DFT results

optB88-vdW predicts that Au$_3$CoIn$_2$ (P3m1) has a density of states within about 0.2 eV of the Fermi level of 0.640 states/eV per atom, a spin polarisation near the Fermi level of -42.22 % and a largest spin moment on one atom of 1.340 μB.
In experiments on Mn3Si (Fm-3m), the ordered moment is 0.19 μB (DO3, for Mn, A,C site). DFT (r2SCAN) predicts that Mn$_3$Si (Fm$\bar{3}$m) has a density of states within about 0.2 eV of the Fermi level of 0.573 states/eV per atom, a mean Fermi velocity of 2.630 10⁵ m/s, a spin polarisation near the Fermi level of 59.69 % and a largest spin moment on one atom of 2.856 μB.
OFR2 predicts that Nb$_2$MoRu (P4/mmm) has a density of states within about 0.2 eV of the Fermi level of 0.469 states/eV per atom and a mean Fermi velocity of 3.858 10⁵ m/s.
LDA (VWN) gives Pd$_6$IrPt (P4/mmm) a density of states within about 0.2 eV of the Fermi level of 1.744 states/eV per atom.
r2SCAN+rVV10 predicts that A15 Mo3Pt (Pm-3n) (remark: doubtful) has a density of states within about 0.2 eV of the Fermi level of 0.868 states/eV per atom.
DFT (PBEsol) predicts that FeNiF6 (R-3) (remark: doubtful: the cells may be in different spin or electronic states, so their differences needn't come from the stated change) has a density of states within about 0.2 eV of the Fermi level of 0.233 states/eV per atom and a spin polarisation near the Fermi level of 70.65 %.
DFT (r2SCAN) predicts that TiAl$_4$ (I4/m) has a density of states within about 0.2 eV of the Fermi level of 0.609 states/eV per atom, a shear modulus (Hill average) of 47.51 GPa, a Young's modulus (Hill average) of 123.8 GPa, an elastic constant C11 of 139.0 GPa, an elastic constant C12 of 101.2 GPa and an elastic constant C13 of 72.88 GPa.
DFT (PBEsol) predicts that NiIrCu6 (P4/mmm) has a density of states within about 0.2 eV of the Fermi level of 0.741 states/eV per atom.
DFT (r2SCAN) predicts that Cs2NbBr4I2 (I4/mmm) has a density of states within about 0.2 eV of the Fermi level of 1.167 states/eV per atom.
DFT (r2SCAN) gives AgZn$_5$ (Cmmm) (-1.5% uniaxial deformation along [010]) a density of states within about 0.2 eV of the Fermi level of 0.285 states/eV per atom, an energy relative to the unstrained cell of 1.156 meV/atom and a uniaxial stress, positive in tension of -1.382 GPa.
GFN1-xTB (tight binding) predicts that PtNb2Se6 (C2/m) (+0.8% biaxial strain in the (010) plane) has a density of states within about 0.2 eV of the Fermi level of 0.417 states/eV per atom.
HSE12s predicts that Hf$_2$MoIn (P4/mmm) has a density of states within about 0.2 eV of the Fermi level of 0.393 states/eV per atom and a mean Fermi velocity of 5.375 10⁵ m/s.
hybrid DFT (HSE06) predicts that PuGa2 (P6/mmm) (remark: doubtful: it relaxed to a cell whose proportions differ from the given one's by over 8%) has a density of states within about 0.2 eV of the Fermi level of 0.480 states/eV per atom, a spin polarisation near the Fermi level of -1.51 % and a largest spin moment on one atom of 5.074 μB.
AM05 gives A15 V$_3$Au (+1.5% (111) biaxial strain) a density of states within about 0.2 eV of the Fermi level of 1.793 states/eV per atom.
DFT-LDA gives Sn (C2/m) a density of states within about 0.2 eV of the Fermi level of 0.040 states/eV per atom.
PBEsol+D3 predicts that PbZnTe$_2$ (P3m1) (using the HgZnTe$_2$ cell parameters) has a density of states within about 0.2 eV of the Fermi level of 0.150 states/eV per atom.
DFT (PBEsol) predicts that Co2Ag3Al3 (P4/mmm) (at 2.5 GPa) has a density of states within about 0.2 eV of the Fermi level of 0.472 states/eV per atom, a spin polarisation near the Fermi level of 3.68 %, a largest spin moment on one atom of 0.471 μB, a magnetocrystalline anisotropy (positive for an easy axis) of -0.003 meV/atom, a magnetocrystalline anisotropy per volume (positive for an easy axis) of -0.036 MJ/m³ and an orbital moment of the most magnetic element of 0.023 μB.
vdW-DF3-opt2 gives LaCuO$_3$ (Pm$\bar{3}$m) a density of states within about 0.2 eV of the Fermi level of 0.225 states/eV per atom.
WC gives MoIr2 (P6/mmm) (on the lattice of MoNi2) a density of states within about 0.2 eV of the Fermi level of 0.685 states/eV per atom.
hybrid DFT (HSE06) gives CaMgCd$_2$Al$_2$ (P$\bar{3}$m1) (using the CaMgZn$_2$Al$_2$ cell parameters) a density of states within about 0.2 eV of the Fermi level of 0.265 states/eV per atom.
DFT-LDA predicts that BaIrPtO6 (P312) has a density of states within about 0.2 eV of the Fermi level of 0.674 states/eV per atom, a spin polarisation near the Fermi level of -4.30 % and a largest spin moment on one atom of 0.993 μB.
DFT (PBEsol) gives Pt$_5$Au (Cmmm) a density of states within about 0.2 eV of the Fermi level of 1.380 states/eV per atom.
v2-sregTM predicts that Fe$_3$Cd (Pm$\bar{3}$n) has a density of states within about 0.2 eV of the Fermi level of 0.973 states/eV per atom, a spin polarisation near the Fermi level of -65.59 % and a largest spin moment on one atom of 2.672 μB.
DFT-LDA gives TiRhPdGa (F$\bar{4}$3m) a density of states within about 0.2 eV of the Fermi level of 0.869 states/eV per atom and a mean Fermi velocity of 2.662 10⁵ m/s.
N12 gives Sn$_2$CdHgSe$_4$ (P2/m) a density of states within about 0.2 eV of the Fermi level of 0.183 states/eV per atom.
DFT (PBEsol) predicts that AuIn$_3$Bi$_3$ (I4mm) (remark: doubtful) has a density of states within about 0.2 eV of the Fermi level of 0.462 states/eV per atom.
hybrid DFT (HSE06) gives Fe$_2$Pd$_3$Ni$_3$ (Pmmm) (remark: doubtful: it relaxed to a cell whose proportions differ from the given one's by over 8%) a density of states within about 0.2 eV of the Fermi level of 0.294 states/eV per atom, a spin polarisation near the Fermi level of -27.16 %, a shear modulus (Hill average) of 64.65 GPa, a Young's modulus (Hill average) of 169.1 GPa, a largest spin moment on one atom of 3.632 μB and a Poisson's ratio (Hill average) of 0.307.
v2-sregTM predicts that MgAuAs (P6$_3$/mmc) (remark: doubtful) has a density of states within about 0.2 eV of the Fermi level of 0.248 states/eV per atom.
DFT (PBEsol) predicts that Lu$_4$ScCd$_5$ (P4/mmm) has a density of states within about 0.2 eV of the Fermi level of 0.837 states/eV per atom.
r2SCAN+rVV10 gives Re3Se2Te4 (P-6m2) a density of states within about 0.2 eV of the Fermi level of 0.492 states/eV per atom, a spin polarisation near the Fermi level of 71.39 % and a largest spin moment on one atom of 0.904 μB.
mBEEF gives In$_2$Ga$_3$N$_4$Sb (R3m) a density of states within about 0.2 eV of the Fermi level of 0.110 states/eV per atom.
MS-B86bl gives NbCu (P4/nmm) a density of states within about 0.2 eV of the Fermi level of 0.963 states/eV per atom and a mean Fermi velocity of 2.917 10⁵ m/s.